Calculated properties

* β-ZrF4(100) with one ZrF4 adunit, reaction Zr* + 4 F* + 2 C2H6(g) → ZrF2(C2H5)2(g) + 2 HF(g) at the added Zr atom (originally bonded to 6 F), simulation cell with a 1.54 nm² cross-section parallel to the surface: rev-vdW-DF2//r2SCAN+rVV10 (remark: r2SCAN+rVV10 missed its lab check on which materials etch) overall reaction energy per atom removed 6.24 eV
* MnO (bulk) (R-3m), etch reaction MnO(s) + 2 Hacac(g) → Mn(acac)2(g) + H2O(g): ωB97M-V//r2SCAN+rVV10 (remark: only r2SCAN+rVV10 has a lab check's verdict) overall reaction energy per atom removed 0.37 eV
* (110) ZnF2, reaction Zn* + 2 F* + PMe3(g) → Zn vacancy + ZnF2(PMe3)(g) at a top Zn atom (originally bonded to 5 F), simulation cell with a 1.65 nm² cross-section parallel to the surface: rev-vdW-DF2//r2SCAN+rVV10 (remark: not checked against measurements) overall reaction energy per atom removed 2.16 eV
* fluorinated β-phase Ga2O3(010) with 11.6 F per square nanometre, reaction Ga* + 3 F* + 3 HNMe2(g) → Ga vacancy + Ga(NMe2)3(g) + 3 HF(g) at a top Ga atom (originally bonded to 3 F and 2 O), simulation cell with a 1.37 nm² cross-section parallel to the surface: ωB97M-V//r2SCAN+rVV10 (remark: r2SCAN+rVV10 missed its lab check on which materials etch; the surface is metastable, as it has a lower form) overall reaction energy per atom removed 6.32 eV
* SnO2 (rutile, P4₂/mnm, clean (110) surface), reaction Sn* + 4 CH3OH(g) → Sn vacancy holding 4 H + Sn(OCH3)4(g) at a top Sn atom (originally bonded to 5 O), simulation cell with a 1.29 nm² cross-section parallel to the surface: RPBE//r2SCAN+rVV10 (remark: r2SCAN+rVV10 missed its lab check on which materials etch; sensitive to the slab's thickness) overall reaction energy per atom removed -0.13 eV
* LaF3 (bulk) (P-3c1), etch reaction LaF3(s) + H2(g) → LaHF2(g) + HF(g): HSE06-D3(BJ)//r2SCAN+rVV10 (remark: only r2SCAN+rVV10 has a lab check's verdict) overall reaction energy per atom removed 6.74 eV
* CuCl2 (bulk) (C2/m), etch reaction CuCl2(s) + Hacac(g) → CuCl(acac)(g) + HCl(g): HSE06-D3(BJ)//r2SCAN+rVV10 (remark: only r2SCAN+rVV10 has a lab check's verdict) overall reaction energy per atom removed 1.67 eV
* YF3(010), reaction Y* + 3 F* + C2H6(g) → Y vacancy + YF2(C2H5)(g) + HF(g) at a top Y atom (originally bonded to 8 F), 1.66 nm² cell: r2SCAN+rVV10 (remark: this method missed its lab check on which materials etch) overall reaction energy per atom removed 9.25 eV
* Ir(111) with an adatom, reaction Ir* + 2 HCl(g) + CO(g) → IrCl2(CO)(g) + H2(g) at the added Ir atom (originally bonded to 3 Ir), 1.59 nm² cell: r2SCAN+rVV10 (remark: not checked against measurements) overall reaction energy per atom removed -0.92 eV
* bulk ZnO (P63mc), etch reaction ZnO(s) + 2 HCl(g) + PMe3(g) → ZnCl2(PMe3)(g) + H2O(g): rev-vdW-DF2//r2SCAN+rVV10 (remark: only r2SCAN+rVV10 has a lab check's verdict) overall reaction energy per atom removed -1.10 eV
* (01-12) InF3, reaction In* + 3 F* + 3 SiH4(g) → In vacancy + InH3(g) + 3 SiH3F(g) at a top In atom (originally bonded to 6 F), simulation cell with a 1.17 nm² cross-section parallel to the surface: RPBE//r2SCAN+rVV10 (remark: r2SCAN+rVV10 missed its lab check on which materials etch) overall reaction energy per atom removed 1.57 eV
* bulk MgF2 (P42/mnm), etch reaction MgF2(s) + 2 HCl(g) → MgCl2(g) + 2 HF(g): ωB97M-V//r2SCAN+rVV10 (remark: only r2SCAN+rVV10 has a lab check's verdict) overall reaction energy per atom removed 3.76 eV
* (10-14) NiCl2, reaction Ni* + 2 Cl* + 2 H(Me2amd)(g) → Ni vacancy + Ni(Me2amd)2(g) + 2 HCl(g) (Me2amd = N,N'-dimethylacetamidinate) at a top Ni atom (originally bonded to 5 Cl), simulation cell with a 1.44 nm² cross-section parallel to the surface: r2SCAN+rVV10 (remark: this method missed its lab check on which materials etch) overall reaction energy per atom removed 3.74 eV
* PdCl2 (bulk) (Pnnm), etch reaction PdCl2(s) + Hacac(g) → PdCl(acac)(g) + HCl(g): HSE06-D3(BJ)//r2SCAN+rVV10 (remark: only r2SCAN+rVV10 has a lab check's verdict) overall reaction energy per atom removed 2.57 eV
* fluorinated (111)-oriented slab of bixbyite Y2O3 with 3.1 × 10¹⁴ fluorine atoms per cm², reaction Y* + 3 F* + 2 Al(CH3)3(g) → Y vacancy + YF(CH3)2(g) + 2 AlF(CH3)2(g) at a top Y atom (originally bonded to 3 O and 3 F), simulation cell with a 1.94 nm² cross-section parallel to the surface: ωB97M-V//r2SCAN+rVV10 (remark: r2SCAN+rVV10 missed its lab check on which materials etch) overall reaction energy per atom removed 10.20 eV
* bare monoclinic HfO2(-111), reaction Hf* + 4 CH3OH(g) → Hf vacancy holding 4 H + Hf(OCH3)4(g) at a top Hf atom (originally bonded to 6 O), 1.31 nm² cell: r2SCAN+rVV10 (remark: this method missed its lab check on which materials etch) overall reaction energy per atom removed -0.60 eV
* bulk cobalt (P63/mmc), etch reaction Co(s) + 2 HCl(g) + 2 NH3(g) → CoCl2(NH3)2(g) + H2(g): RPBE//r2SCAN+rVV10 (remark: only r2SCAN+rVV10 has a lab check's verdict; another spin state is close in energy) overall reaction energy per atom removed -0.70 eV
* Al2O3 (bulk) (R-3c), etch reaction 1/2 Al2O3(s) + 3 Hdmae(g) → Al(dmae)3(g) + 1.5 H2O(g) (dmae = 2-dimethylaminoethoxide): HSE06-D3(BJ)//r2SCAN+rVV10 (remark: only r2SCAN+rVV10 has a lab check's verdict) overall reaction energy per atom removed 0.92 eV
* bare CaO(100), reaction Ca* + 2 H(Me2amd)(g) → Ca vacancy holding 2 H + Ca(Me2amd)2(g) (Me2amd = N,N'-dimethylacetamidinate) at a top Ca atom (originally bonded to 5 O), 1.37 nm² cell: HSE06-D3(BJ)//r2SCAN+rVV10 (remark: r2SCAN+rVV10 missed its lab check on which materials etch) overall reaction energy per atom removed 1.46 eV
* amorphous HfF4, reaction Hf* + 4 F* + PMe3(g) → Hf vacancy + HfF4(PMe3)(g) at a top Hf atom (originally bonded to 6 F), 1.39 nm² cell: HSE06-D3(BJ)//r2SCAN+rVV10 (remark: not checked against measurements; one site of one small amorphous model) overall reaction energy per atom removed 1.75 eV
* β-ZrF4(100) with one ZrF4 adunit, reaction Zr* + 4 F* + PMe3(g) → ZrF4(PMe3)(g) at the added Zr atom (originally bonded to 6 F), simulation cell with a 1.54 nm² cross-section parallel to the surface: r2SCAN+rVV10 (remark: not checked against measurements) overall reaction energy per atom removed 1.12 eV
* fluorinated (111)-oriented slab of bixbyite In2O3 with 3.4 × 10¹⁴ fluorine atoms per cm², reaction In* + 3 F* + 3 Ga(NMe2)3(g) → In vacancy + In(NMe2)3(g) + 3 GaF(NMe2)2(g) at a top In atom (originally bonded to 3 O and 3 F), simulation cell with a 1.78 nm² cross-section parallel to the surface: r2SCAN+rVV10 (remark: this method missed its lab check on which materials etch) overall reaction energy per atom removed 6.25 eV
* AlOF (amorphous), reaction Al* + 3 F* + 2 SiCl4(g) → Al vacancy + AlFCl2(g) + 2 SiFCl3(g) at a top Al atom (originally bonded to 4 F and 2 O), on a reconstructed surface, cell area 1.39 nm²: rev-vdW-DF2//r2SCAN+rVV10 (remark: r2SCAN+rVV10 missed its lab check on which materials etch; one site of one small amorphous model) overall reaction energy per atom removed 4.19 eV
* CoCl2 (bulk) (R-3m), etch reaction CoCl2(s) + NMe3(g) → CoCl2(NMe3)(g): RPBE//r2SCAN+rVV10 (remark: only r2SCAN+rVV10 has a lab check's verdict) overall reaction energy per atom removed -0.09 eV